Calculated properties

* O vacancy with 2 added H near the a-SiO2/a-InGaZnO4 interface (model 2), a-InGaZnO4 side of interface 1, d = 3.2 Å: r2SCAN (remark: one site in one model; shallow levels aren't counted; the passivant doesn't stay bonded at the defect; the defect moves or rebonds away from this site; its depth differs with its charge) stable charge across the gap of amorphous InGaZnO4 4 e
* O-site C near the a-Al2O3/a-InGaZnO4 interface, a-InGaZnO4 side of interface 2, d = 6.3 Å: r2SCAN (remark: one site in one model; shallow levels aren't counted; includes a wider rearrangement of the stack) stable charge across the gap of amorphous InGaZnO4 4 e
* V_O defect in the interface region of a-HfO2 on a-InGaZnO4, within a-HfO2, 5.6 Å beyond interface 2, first shell of 3 Hf: HISS (remark: one site in one model; shallow levels aren't counted; the defect moves or rebonds away from this site; a lower structure may be missing) stable charge across the gap of amorphous InGaZnO4 2 e